Calculated properties

perovskite superlattice with BaTiO3 and BaSnO3 layered parallel to the (001) plane, (1,1) stacking, σ = 0, SG Amm2 / r2SCAN+rVV10 (remark: not checked against measurements) / mean bond length of Ba: 2.875 Å / shortest bond of Ba: 2.813 Å / effective coordination number of Ba: 11.9 / largest displacement of Ba from its ideal site: 0.08 Å / mean bond length of Ti: 1.931 Å / shortest bond of Ti: 1.854 Å
(Nb, N) co-substituted perovskite BaZrO3 (1 Nb on Zr sites and 1 N on O sites per 8 formula units), most stable arrangement identified, P4 cell fully relaxed at 0 GPa / r2SCAN+rVV10 (remark: not checked against measurements) / mean bond length of Ba: 2.957 Å / shortest bond of Ba: 2.876 Å / effective coordination number of Ba: 11.9 / largest displacement of Ba from its ideal site: 0.05 Å / mean bond length of Zr: 2.098 Å / shortest bond of Zr: 2.050 Å